First-principles data

DFT (r2SCAN) run on Mg segregated to the coincidence interface between Mo(110) and body-centered cubic Ta(110), substituting on the most open Mo site, one solute atom per 0.63 nm², matched at 9:8 surface cells, rotated by 19.5°, Ta strained by 1.1% and 1.1% (remark: not checked against measurements; an idealized interface, with no sites tried inside the Ta; an atom of the conductor has entered the other material) finished: segregation energy ΔE_seg from a bulk Mo substitutional site (negative if bound) = 0.46 eV
r2SCAN+rVV10 run on rutile TiO2 codoped with 1 Ga_Ti and 1 P_Ti per 16 f.u., lowest arrangement found, stress-free, space group P1 (remark: not checked against measurements; the rutile cell can't hold a distortion that may lower it) finished: relative contribution of O orbitals to the VB edge = 0.97, fraction of Ti character at the bottom of the conduction band = 0.95, fraction of O character at the bottom of the conduction band = 0.05
DFT (r2SCAN) run on F on O's site in amorphous In-Ga oxide (In:Ga = 1:5), at an O site originally bonded to Ga at 1.84 Å, Ga at 1.87 Å, In at 2.09 Å (remark: a learned potential made the glass; not checked against measurements; one site in one model; includes a lasting rearrangement of the glass) finished: Fermi level, counted upwards from the conduction band minimum, at which the ion takes two electrons and parts into a neutral O vacancy and a distant ion (charge +1) = 0.79 eV
ωB97M-V//r2SCAN+rVV10 run on HfF4 bulk (space group C2/c), etch reaction HfF4(s) + 4 iPrOH(g) → Hf(OiPr)4(g) + 4 HF(g) (remark: only r2SCAN+rVV10 has a lab check's verdict) finished: net reaction energy per atom removed = 4.41 eV
RPBE on rescaled PBEsol geometries run on Co (space group P63/mmc), unsupported 1.19-nm-thick nanosheet with (0001) faces, made, 6 atomic layers, with 9.6 N atoms/nm² adsorbed in an ordered layer on the top face, 300 K, current along [1-100] (remark: not checked against measurements) finished: G_ball/W (ΔE_F = -0.2 eV) = 14.4 G₀/nm, G_ball/W (ΔE_F = -0.1 eV) = 14.4 G₀/nm, G_ball/W (ΔE_F = +0.1 eV) = 15.1 G₀/nm, G_ball/W (ΔE_F = +0.2 eV) = 15.6 G₀/nm
rev-vdW-DF2 run on bare Si(111)-2×2 with adatoms, band of the Si-Ge stretch of GeH3 bonded to Si (mixed with the motion of the slab's own bonds; 2 modes per cell) at the reacting site after the step Ge2H6(g) → GeH3* + GeH3* (at an adatom and the nearest rest atom (bare Si and bare Si)), 1.5 nm² cell (remark: the product may have lower forms; less sure, as it couples to atoms that were held) finished: intensity-weighted mean harmonic frequency = 420 cm-1
LAK on r2SCAN geometries run on amorphous oxide with a metal composition of In:Ga:Zn = 1:1:4, O atom (bonded to 4 Zn; 2.71 Å from the defect) at an O vacancy holding one H (charge -1; as H on metal; the missing O was bonded to 2 Ga and 2 Zn; nearest metals Zn at 1.3 Å, Ga at 1.9 Å, Ga at 2.4 Å, Zn at 2.5 Å and Zn at 2.9 Å) (remark: such values missed their lab check; a learned potential made the glass; metals trap two of the electrons, and in HSE06 such forms are almost never as stable as charge +1) finished: oxygen-17 quadrupolar coupling C_Q = 2.26 MHz
DFT (r2SCAN) run on interstitial H atom close to the interface of HfO2/SiO2 with Si0.75Ge0.25(001) pseudomorphically strained to Si, 1.3 Å into the amorphous SiO2 from interface 1, the upper (001) face of Si0.75Ge0.25 against SiO2, bonded to 1 Si at charge +1, bonded to 1 Si at charge -1 (remark: one site in one model; one charge is only metastable; its rebonding leaves an atom further out short of a bond; not converged with the cell's size; the same calculation in HSE06 missed its lab check) finished: (+1/-1) charge transition level above the VBM of Si0.75Ge0.25 = -0.12 eV
HISS run on near-interface oxygen vacancy at SiO2/4H-SiC(11-20), 1.2 Å into the amorphous SiO2 from interface 1, total charge 0, reaction: Si-Si + H2 → Si-H + H-Si (remark: one path at one site in one model; not checked against measurements) finished: activation energy of the forward reaction = 1.75 eV, activation energy for the reverse reaction, E_a,r = 2.41 eV, energy of reaction (final minus initial state) = -0.66 eV
RPBE//rev-vdW-DF2 run on the reaction Co(CH3CH(CH3)NC(CH2)NCH(CH3)CH3)(iPr-amd)* → Co(iPr-amd)* + CH3CH(CH3)NC(CH2)NCH(CH3)CH3* on Co/Si-terminated CoSi2(110), iPr-amd: N,N'-diisopropylacetamidinate (remark: this method puts whole depositions too far uphill) finished: reaction energy relative to isolated adsorbed species, without coadsorbate interactions = -2.26 eV
DFT (r2SCAN) run on V (space group Im-3m), interstitial Cl (Cl(i)) diffusion, at the highest saddle for diffusion in three dimensions, Cl next to 8 V (remark: run without spin, though r2SCAN would give the crystal moments) finished: minimum Cl-V distance = 2.17 Å, Cl offset from the nearest ideal V position = 1.67 Å, jump length of Cl = 1.49 Å
DD-PBE0 on HSE06 geometries run on antiferrodistortive SrTiO3, substitutional Rh impurity at the Ti site, charge 0, spin 1/2, about C1 symmetry, nucleus: Ti with 6 O at 1.87 to 2.04 Å, 3.95 Å from the atom with the most spin (remark: not checked against measurements; some of the distortion may be the host's own) finished: C_Q(⁴⁷Ti) = 3.51 MHz